Sr2Mg2P3 (C2/m) | DFT (r2SCAN) | 3p orbital population per P atom (occupied states) 4.8 | occupied P 3p band centre relative to the VBM -2.37 eV
Pd$_{15}$Zn$_4$Bi (P4/mmm) | DFT (r2SCAN) | 4d orbital population per Pd atom (occupied states) 9.4 | barycentre of the filled part of the Pd 4d band referenced to the Fermi energy -2.60 eV | 3d orbital population per Zn atom (occupied states) 10 | barycentre of the filled part of the Zn 3d band referenced to the Fermi energy -6.98 eV | 6s orbital population per Bi atom (occupied states) 1.8 | barycentre of the filled part of the Bi 6s band referenced to the Fermi energy -11.07 eV
La2Ni5Pt5 (Pmmm) | DFT (r2SCAN) | 5d orbital population per La atom (occupied states) 2.2 | barycentre of the filled part of the La 5d band referenced to the Fermi energy -3.22 eV | 4f orbital population per La atom (occupied states) 0.2 | barycentre of the filled part of the La 4f band referenced to the Fermi energy -2.07 eV | 3d orbital population per Ni atom (occupied states) 8.8 | barycentre of the filled part of the Ni 3d band referenced to the Fermi energy -1.69 eV
LaBS$_3$ (Pna2$_1$) | DFT (r2SCAN) | 5d orbital population per La atom (occupied states) 1.6 | 4f orbital population per La atom (occupied states) 0.2 | occupied La 4f band centre relative to the VBM -1.37 eV | 2p orbital population per B atom (occupied states) 2.3 | 3p orbital population per S atom (occupied states) 4.5 | occupied S 3p band centre relative to the VBM -2.15 eV